Calculated properties

LDA on r2SCAN+rVV10 geometries gives a free-standing (001) film of 6 cation layers cut from polar orthorhombic (Pca21) Hf0.5Zr0.5O2 (polar axis c, Hf and Zr in alternate planes, with 2 × (O added as a peroxide) on each face per 26 Å² cell, faces named by its polarization as cut) (remark: not checked against measurements; the film left that phase as it relaxed, and what it became depends on the search) an excess energy per surface area (mean of both faces, relative to the crystal and free O2 at 0 K) of 1.699 J/m², an energy relative to the bulk monoclinic (P21/c) phase and free O2 at 0 K of 511.2 meV per cation and a vacuum level at the polarization's positive face minus that at its negative face of -0.99 eV.

PBEsol on r2SCAN+rVV10 geometries gives a vacuum-separated HfO₂ (011) slab containing 4 cation planes and constructed from the non-centrosymmetric orthorhombic structure (space group Pca2_1) ([001] polar axis, 1×2 in-plane cell, O²⁻ excess on the positive side and deficit on the negative side of 1 each per 74 Å² cell, sides defined by the as-cut polarization) (remark: not checked against measurements; the film left that phase as it relaxed, and what it became depends on the search) an excess energy per surface area (mean of both faces, relative to the crystal) of 1.453 J/m², an energy relative to the bulk monoclinic (P21/c) phase of 902.0 meV per cation, an energy change from the bare film (per pair of charges put on the faces, negative if favorable) of -2.725 eV and a vacuum level at the polarization's positive face minus that at its negative face of 0.73 eV.

r2SCAN+rVV10 gives a vacuum-separated ZrO₂ (101) slab containing 8 cation planes and constructed from the non-centrosymmetric orthorhombic structure (space group Pca2_1) (polar c axis, -1.5% in-plane biaxial strain, unpassivated, face labels refer to the polarization before relaxation) (remark: not checked against measurements; the film left that phase as it relaxed, and what it became depends on the search) an excess energy per surface area (mean of both faces, relative to the equally strained crystal) of 2.045 J/m², an energy relative to the bulk monoclinic (P21/c) phase without strain of 627.2 meV per cation and a vacuum level at the polarization's positive face minus that at its negative face of 0.01 eV.

r2SCAN on r2SCAN+rVV10 geometries predicts that a (0001) slab in vacuum with 6 cation layers cleaved from bulk wurtzite AlN (space group P6_3mc) (2×2 slab, positive and negative faces covered with OH⁻ and H⁺, respectively, at 2 per 33 Å² each) (remark: not checked against measurements; unsure, as the film's gap is nearly or fully closed in r2SCAN+rVV10; includes the effect of the field from its faces' net charge) has an excess energy per surface area (mean of both faces, relative to the crystal and free H2O at 0 K) of 0.922 J/m², an energy relative to the bulk wurtzite (P63mc) phase and free H2O at 0 K of 159.8 meV per cation and an energy change from the bare film (per pair of charges put on the faces, taking up H2O, negative if favorable) of -6.051 eV.

r2SCAN on r2SCAN+rVV10 geometries gives a (0001) slab in vacuum with 6 cation layers cleaved from bulk wurtzite GaN (space group P6_3mc) (adsorbate-free) (remark: not checked against measurements; unsure, as the film's gap is nearly or fully closed in r2SCAN+rVV10; includes the effect of the field from its faces' net charge) an excess energy per surface area (mean of both faces, relative to the crystal) of 3.296 J/m² and an energy relative to the bulk wurtzite (P63mc) phase of 602.4 meV per cation.